B3LYP-D4/C-PCM run on the aqueous cleavage of the Si-N bond of Si(NH2)2F-NH2 (a cluster model of silicon nitride) by water (helped by H3PO4), 3 further explicit waters, etchant at 1 mol/L, associative path (remark: this method missed its lab check; ωB97M-V's Si-N barriers are far below those from measured etch rates) finished: free energy difference at 25 °C between the two points that fix the ωB97M-V barrier (upper minus lower) = 98.1 kJ mol⁻¹
ωB97M-V/SMD//B3LYP-D4 run on transition state 3 in the aqueous-phase Si–N scission of the SiCN model cluster Si(NH2)3-NHSi(CH3)3 by H3PO4, 3 further explicit waters, etchant at 1 mol/L, associative path; at this point: H transfer finished: bond order (Wiberg) of the Si–N linkage to the departing fragment = 0.45, central Si atomic charge (IAO) = 1.74 e, IAO atomic charge on the departing N atom = -0.91 e
transition-state theory on optB88-vdW//r2SCAN+rVV10 run on Pt(111) (clean surface), reaction Ru(dmbd)(CO)3 → Ru(dmbd)(CO)2* + CO* (Ru(dmbd)(CO)3 = tricarbonyl(2,3-dimethylbutadiene)ruthenium), 10 Pa gas pressure, 1.07 nm² cell (remark: r2SCAN+rVV10 missed its lab check on sticking probabilities; its electronic state is in doubt) finished: base-10 logarithm of the reverse rate coefficient in s⁻¹ at 250 °C = 0.7, log10 of the reaction probability at 250 °C = 0.0
DFT (r2SCAN) run on amorphous 1:4:1 indium-gallium-zinc oxide, O atom (bonded to 3 Ga; 2.84 Å from the defect) at interstitial H (charge +1; as a hydroxyl; nearest metals Ga at 2.4 Å, Ga at 2.5 Å, Ga at 2.6 Å, Ga at 2.6 Å and In at 2.7 Å) (remark: such values missed their lab check; a learned potential made the glass) finished: ¹⁷O quadrupolar coupling constant C_Q = 4.51 MHz, electric-field-gradient (EFG) asymmetry η = 0.61
DFT (r2SCAN) run on aluminium nitride (space group P6_3mc), (10-10) Holt-type IDB, after a lateral shift from the ideal structure (remark: not checked against measurements) finished: fault energy per unit area = 6378 mJ/m²
CCSD(T)//ωB97X-D3(BJ) run on the gas-phase dissociative electron attachment e⁻ + (CF3)2CHOH → CF3CH(O)CF3 + H⁻, parent molecule: hexafluoroisopropanol (remark: not checked against measurements) finished: thermochemical onset at 0 K = 3.99 eV
transition-state theory on rev-vdW-DF2//r2SCAN+rVV10 run on otherwise H-covered Si0.75Ge0.25(001)-2×1, strained to the lattice of Si (−1.0%), reaction Si2H6(g) → SiH3* + SiH3* (dissociative adsorption; SiH3 goes to the Si atom and SiH3 to the Ge atom) at the two atoms of one dimer (bare Si and bare Ge), 2.36 nm² cell (remark: r2SCAN+rVV10 missed its lab check on barriers; one random arrangement of the alloy) finished: log10 of the rate constant in s⁻¹ from the adsorbed state at 800 °C = 9.4, log10 of the rate constant in s⁻¹ from the adsorbed state at 1000 °C = 9.9
HSE06 + one-dimensional multiphonon theory run on 4H-SiC (space group P63mc), Mg on Si's site next to a vacancy of C, on the hexagonal site of Si and the quasi-cubic site of C, net spin 1 μB at charge +1 and 0 μB at charge 0 (remark: near or past the s-wave limit, so it only shows fast capture; such values missed their lab check badly, and real capture can be far faster) finished: direct nonradiative multiphonon hole capture cross section at T = 300 K, initial charge state 0 = 3.1e-14 cm², direct nonradiative multiphonon hole capture cross section at T = 150 K, initial charge state 0 = 4.5e-14 cm², direct nonradiative multiphonon hole capture cross section at T = 450 K, initial charge state 0 = 2.4e-14 cm², hole capture coefficient Cp at 300 K by direct multiphonon capture, initial charge state 0 = 2.8e-07 cm³/s, thermal activation energy of σp near 300 K, hole capture by the defect in charge state 0 = -0.01 eV
r2SCAN+rVV10 run on ZrO2:Ce (Pca2₁, Ce on 6.25% of cation sites), (111) film, equibiaxial strain -3%, one SQS realization, cell contents Zr30Ce2O64 finished: crystal volume per cation-sublattice site = 33.27 Å³, mean polar off-site displacement of the anion sublattice from fluorite = 0.287 Å, mean in-plane stress (tensile positive) = -12.4 GPa
RPBE//r2SCAN+rVV10 run on (110) CuI surface, reaction Cu* + CO(g) → Cu(CO)* at a top Cu atom (originally bonded to 3 I), periodic surface cell, 1.52 nm² in area (remark: not checked against measurements) finished: energy of reaction for ligand uptake = -0.58 eV
r2SCAN+rVV10 run on wurtzite AlN doped with 41.7% Er on the cation sites, cell and ions relaxed to zero stress, single Al28Er20N48 SQS cell finished: effective coordination number (ECN) of Al = 3.9, average bond length of Al = 1.926 Å, effective coordination number (ECN) of Er = 4.0, average bond length of Er = 2.212 Å, effective coordination number (ECN) of N = 3.4, average bond length of N = 1.992 Å
PBE0-D3(BJ) run on gaseous GaMe2(hfac), hfac: hexafluoroacetylacetonato finished: molecular dipole moment = 0.76 D, orbital energy of the HOMO = -7.69 eV, calculated HOMO–LUMO gap = 4.70 eV, zero point energy = 366.3 kJ mol⁻¹, absolute entropy at 298 K (standard state) = 571 J/(mol K), ω of the strongest IR band (harmonic) = 1242 1/cm
harmonic transition-state theory on RPBE//rev-vdW-DF2 run on the reaction Al(CH3CH(CH2)CH3)F* → AlF* + CH3CH(CH2)CH3* on Al-terminated Al3Ti(110) finished: decadic logarithm of the forward rate coefficient in s⁻¹ at 200 °C = 7.4, decadic logarithm of the forward rate coefficient in s⁻¹ at 300 °C = 8.3, decadic logarithm of the forward rate coefficient in s⁻¹ at 400 °C = 9.0, log10(k_rev/s⁻¹) at 300 °C, per site at unit coverages = 12.0
rev-vdW-DF2 with HSE06 band edges run on tungstic oxide (space group P2_1/c), interstitial Al, using elemental reference phases for the atomic chemical potentials (remark: a lower state may be missing; not checked against measurements) finished: formation energy with the Fermi level at midgap = -6.86 eV, preferred defect charge q with the electron chemical potential at mid-gap = 3 e
PBEsol on HSE06 geometries run on elemental silicon, Cl substitutional, charge +2, spin 1/2, about C2v symmetry, nucleus: Cl with 2 Si at 2.39 to 2.47 Å, part of the defect, 2.97 Å from the atom with the most spin (remark: another electronic state than HSE06's) finished: ³⁵Cl quadrupole coupling constant = -23.3 MHz, atomic spin population (Voronoi partitioning) = 0.016 electrons
r2SCAN-D4//ωB97X-D3(BJ) run on the gas-phase dissociative ionization e⁻ + BCl2(O2CH) → BCl2 + O2CH⁺ (rearranged) + 2 e⁻ (remark: not checked against measurements) finished: thermochemical onset at 0 K = 12.91 eV
a collision-limit estimate on r2SCAN-D4//PBE0-D3(BJ) with Lindemann falloff run on the gas-phase reaction cyclo[CH2CH2CH2CH2CH2CH2] → cyclo[CH2CH2CH2CH2CH2CH] + H (remark: not checked against measurements) finished: decadic logarithm of the maximum rate coefficient in s⁻¹ at 300 °C in 100 Pa of N2 = -17.3
rev-vdW-DF2//r2SCAN+rVV10 run on W(110) (clean surface), reaction [C8H20NSi]* + Hf(NMe2)4 → NMe2* + [C8H20NSi]Hf(NMe2)3* (Hf(NMe2)4 = tetrakis(dimethylamido)hafnium) at a full inhibitor layer of butyl(dimethylamino)dimethylsilane (bound by SiMe2(nBu)(NMe2) → SiC8H20N* + ½ H2; 2.0 per nm²), 1.48 nm² of surface per supercell (remark: not checked against measurements; from a constrained structure, not a true saddle) finished: transition-state energy referenced to the reactants at infinite separation = 2.36 eV, activation barrier relative to the adsorbed state = 3.17 eV
transition-state theory on RPBE with PBEsol's prefactor run on lone Cu adatom on the Al-alloyed Ru(0001) surface, with Al in 25% of top-layer sites (remark: not checked against measurements; the added element's arrangement is assumed) finished: site-to-site jump frequency per path along the easiest direction at 25 °C = 1e+08 s⁻¹, site-to-site jump frequency per path along the easiest direction at 100 °C = 7.4e+08 s⁻¹, site-to-site jump frequency per path along the easiest direction at 250 °C = 7e+09 s⁻¹, site-to-site jump frequency per path along the easiest direction at 400 °C = 2.4e+10 s⁻¹
RPBE//r2SCAN+rVV10 run on anatase TiO2(001) ALD starting surface with 4.7 terminal hydroxyls (OH) per nm², reaction O-H* + (O)2TiCl2* → (O)3TiCl* + HCl (later ligand exchange; following O-H* + TiCl4 → O-TiCl3* + HCl and then O-H* + O-TiCl3* → (O)2TiCl2* + HCl; the grafted Ti is bonded to two O of the surface), slab model with a 1.28 nm² lateral cell (remark: r2SCAN+rVV10 missed its lab check on barriers; may be largely strain) finished: reaction barrier = 1.28 eV, Eb,rev from an intermediate state = 0.32 eV
LAK on r2SCAN geometries run on a-InGaZnO4 at a low density of 5.24 g/cm³, O atom (bonded to 3 In; 3.71 Å from the defect) at an O vacancy (charge 0; the missing O was bonded to 1 In, 1 Ga and 1 Zn; nearest metals Zn at 1.6 Å, Ga at 1.8 Å, In at 2.5 Å, Zn at 2.6 Å and In at 3.1 Å) (remark: such values missed their lab check; a learned potential made the glass) finished: ¹⁷O quadrupolar coupling constant C_Q = 4.11 MHz
scalar-relativistic MP2 run on isolated neutral Cl–Sr atom pair, lowest state found, E(AB) − E(A) − E(B) (remark: not checked against measurements) finished: pair potential V(r) at r = 0.7 Å = 445.1 eV, pair potential V(r) at r = 0.8 Å = 293.6 eV, pair potential V(r) at r = 0.9 Å = 196.6 eV, pair potential V(r) at r = 1 Å = 131.0 eV, pair potential V(r) at r = 1.1 Å = 87.60 eV, pair potential V(r) at r = 1.2 Å = 59.81 eV
HSE06 on r2SCAN geometries run on amorphous 1:1:4 indium-gallium-zinc oxide, Zn atom (bonded to 4 O; to 5 O without the defect; 2.40 Å from the defect) at interstitial H (charge +1; as a hydroxyl; nearest metals Zn at 2.4 Å, Zn at 2.4 Å, Zn at 2.5 Å, Zn at 2.7 Å and Zn at 2.8 Å) (remark: such values missed their lab check; a learned potential made the glass) finished: zinc-67 quadrupolar coupling C_Q = -15.4 MHz
r2SCAN+rVV10 run on a free-standing (101) film of 16 cation layers cut from polar orthorhombic (Pca21) ZrO2, polar axis c, bare, faces named by its polarization as cut (remark: not checked against measurements; the film left that phase as it relaxed, and what it became depends on the search) finished: average bond length d_avg in cation layer 1 counted from the face on the positive side of the polarization = 2.081 Å, average bond length d_avg in cation layer 2 counted from the face on the positive side of the polarization = 2.105 Å, average bond length d_avg in cation layer 3 counted from the face on the positive side of the polarization = 2.144 Å, average bond length d_avg in cation layer 4 counted from the face on the positive side of the polarization = 2.140 Å, average bond length d_avg in cation layer 5 counted from the face on the positive side of the polarization = 2.154 Å, average bond length d_avg in cation layer 6 counted from the face on the positive side of the polarization = 2.150 Å
PBEsol + Boltzmann transport with a constant mean free path run on A15 Ta3Sn, r2SCAN-relaxed structure (remark: not checked against measurements) finished: orbital MR (B ⊥ I, Bλ = 100 T nm, three-axis average) = 1.6 %, orbital MR (B ⊥ I, Bλ = 1000 T nm, three-axis average) = 49 %, orbital Δρ∥/ρ0 averaged over three axes at Bℓ = 100 T·nm = 0.63 %, orbital Δρ∥/ρ0 averaged over three axes at Bℓ = 1000 T·nm = 13 %
CCSD(T)//PBE0-D3(BJ) run on gas-phase reaction Ru(vtms)(CO)4 → Ru(vtms)(CO)3 + CO, vtms: vinyltrimethylsilane finished: enthalpy of bond dissociation at 298 K = 118.2 kJ mol⁻¹
DFT (r2SCAN) run on molybdenum (space group Im-3m), uniaxial strain εzz, z ⊥ (100), εxx = εyy = εxy = 0 (remark: past the first instability in r2SCAN) finished: strain energy at 12% tensile strain = 266.3 meV atom⁻¹, strain energy at 15% tensile strain = 388.0 meV atom⁻¹, strain energy at 18% tensile strain = 519.1 meV atom⁻¹, strain energy at 21% tensile strain = 655.2 meV atom⁻¹, strain energy at 24% tensile strain = 794.2 meV atom⁻¹, strain energy at 27% tensile strain = 934.2 meV atom⁻¹
r2SCAN + Boltzmann transport with a constant mean free path run on Hf3Te2 (space group I4/mmm), r2SCAN structure (remark: not checked against measurements; without dispersion, so weakly bound layers or chains may lie too far apart) finished: orbital MR (B ⊥ I, Bλ = 100 T nm, three-axis average) = 1.1 %, orbital MR (B ⊥ I, Bλ = 1000 T nm, three-axis average) = 42 %, orbital Δρ∥/ρ0 averaged over three axes at Bℓ = 100 T·nm = 0.41 %, orbital Δρ∥/ρ0 averaged over three axes at Bℓ = 1000 T·nm = 14 %
transition-state theory on ωB97M-V//r2SCAN+rVV10 run on amorphous SiO2 surface bearing 4.1 OH groups per nm², benzotriazole adsorbed, 10 Pa gas pressure, 1.45 nm² cell (remark: not checked against measurements; one patch of a glass that a learned potential made; the slab has a lower form) finished: log10 of the fractional coverage of physisorbed or chemisorbed intact molecules in equilibrium with the gas at 250 °C, not counting reactions = -1.6
ωB97M-V//ωB97X-D3(BJ) run on the gas-phase dissociation AsH2Br⁻ → AsHBr + H⁻ (remark: not checked against measurements) finished: dissociation energy D_0 = 3.24 eV
RPBE ΔSCF on r2SCAN+rVV10 geometries run on clean NiSi(010) slab (Miller indices referred to the Pnma cell with b shortest), surface Si atom (bonded to 4 Ni and Si, and to Si of the adsorbate; 0.1 Å above the adsorbate-free surface's top heavy atom; one of 2 alike) beside reacted SiH3 (split into SiH2 (on Ni and Si) and H (on Si)), surface coverage 0.89 nm⁻² (remark: its lab check passed, but had no case like this; the thin slab distorts; the surface is metastable, as it has a lower form; other products may be lower) finished: EB(Si 2p3/2) (EF = 0, calibrated to one experimental line) = 99.10 eV, ΔBE(Si 2p3/2) vs. the substrate peak = -0.57 eV
ωB97M(2)//PBE0-D3(BJ) run on the gas-phase reaction Hf(OtBu)4 → Hf(OtBu)3 + OtBu (remark: not checked against measurements) finished: enthalpy of bond dissociation at 298 K = 504.0 kJ mol⁻¹